DFT results

| crystal | case | functional | remark | O 1s core-level shift (CLS) from the mean O binding energy in the pristine film [eV] |
|---|---|---|---|---|
| low-density amorphous InGaZnO4 (5.53 g/cm³) | O atom (of a hydroxyl; neighbours Zn at 2.05 Å (which has 3 O), In at 2.14 Å (5 O); H at 0.973 Å; 0.97 Å from the defect) at interstitial H (charge -1; as a hydroxyl; nearest metals Zn at 2.6 Å, In at 2.8 Å, Ga at 2.9 Å, Ga at 2.9 Å and In at 3.1 Å) | r2SCAN ΔSCF | a learned potential made the glass; it may ionize in a larger cell; metals trap two of the electrons, and in HSE06 such forms are almost never as stable as charge +1; without the cell's charged background, about 0.2 eV higher per unit of positive charge | 0.18 |